| Compound | System | Theory | Remark | Result |
|---|---|---|---|---|
| bare Ru(0001) surface | C6H6 adsorbed, surface cell area 1.01 nm², p = 10 Pa | transition-state theory on rev-vdW-DF2//r2SCAN+rVV10 | this method missed its lab check on desorption | common logarithm of the fraction of sites occupied by the intact molecule at equilibrium at 250 °C, disregarding reactions 0.0 |
| OH-terminated amorphous HfO₂ (6.7 OH nm⁻²) | tetrakis(dimethylamido)hafnium adsorbed on a full inhibitor layer of methanethiol (bound by MeSH + OH* → CH3S* + H2O; 3.3 per nm²), surface cell area 1.19 nm², p = 10 Pa | transition-state theory on rev-vdW-DF2//r2SCAN+rVV10 | not checked against measurements; one patch of a glass that a learned potential made; with estimated vibrations | common logarithm of the fraction of sites occupied by the intact molecule at equilibrium at 250 °C, disregarding reactions -14.4 |
| bare Mo(110) surface | Mo(CO)6 adsorbed on a full inhibitor layer of hexafluoroacetylacetone (enol) (bound by Hhfac → C5HO2F6* + ½ H2; 2.6 per nm²), surface cell area 1.54 nm², p = 10 Pa | transition-state theory on rev-vdW-DF2//r2SCAN+rVV10 | not checked against measurements; with estimated vibrations | common logarithm of the fraction of sites occupied by the intact molecule at equilibrium at 250 °C, disregarding reactions -10.4 |
| amorphous Si3N4 with 4.3 NH2 and 4.3 NH per nm² | (benzene)(1,3-cyclohexadiene)ruthenium adsorbed, 1.16 nm² cell, gas at 10 Pa | transition-state theory on r2SCAN+rVV10 | not checked against measurements; one patch of a glass that a learned potential made; the slab has a lower form | common logarithm of the fraction of sites occupied by the intact molecule at equilibrium at 250 °C, disregarding reactions -6.1 |
| OH-terminated amorphous Al₂O₃ (7.2 OH nm⁻²) | MoO2Cl2 adsorbed on a full inhibitor layer of (dimethylamino)trimethylsilane (bound by SiMe3(NMe2) + H* → SiC3H9* + C2H7N; 2.7 per nm²), surface cell area 1.11 nm², p = 10 Pa | transition-state theory on r2SCAN+rVV10 | not checked against measurements; one patch of a glass that a learned potential made; the slab has a lower form; with estimated vibrations | common logarithm of the fraction of sites occupied by the intact molecule at equilibrium at 400 °C, disregarding reactions -8.5 |
| Cl-terminated α-cristobalite SiO₂(101) (4.9 Cl/nm²) | butanethiol adsorbed, surface cell area 1.63 nm², p = 10 Pa | transition-state theory on ωB97M-V//r2SCAN+rVV10 | not checked against measurements | common logarithm of the fraction of sites occupied by the intact molecule at equilibrium at 250 °C, disregarding reactions -8.9 |
| Si(100)-(2×1):H with one H per dimer atom | butylphosphonic acid adsorbed, surface cell area 1.18 nm², p = 10 Pa | transition-state theory on HSE06-D3(BJ)//r2SCAN+rVV10 | not checked against measurements | common logarithm of the fraction of sites occupied by the intact molecule at equilibrium at 250 °C, disregarding reactions -7.5 |
| clean Ge(100)-p(2×2) with buckled dimers | Ge2H6 adsorbed, surface cell area 1.28 nm², p = 10 Pa | transition-state theory on r2SCAN+rVV10 | - | common logarithm of the fraction of sites occupied by the intact molecule at equilibrium at 250 °C, disregarding reactions -6.6 |